First-principles data

crystal  space group  case  theory  result
Mn₃Fe₃GaGe  P4mm, no. 99  +0.75% biaxial strain in the (001) plane  PBEsol  density of states within about 0.2 eV of the Fermi level 0.733 states/eV per atom; spin polarisation near the Fermi level 25.56 %; largest spin moment on one atom 2.139 μB
AlB2-type NbB₂  P6/mmm, no. 191  at 5 GPa  rSCAN  density of states within about 0.2 eV of the Fermi level 0.321 states/eV per atom; mean Fermi velocity 8.682 10⁵ m/s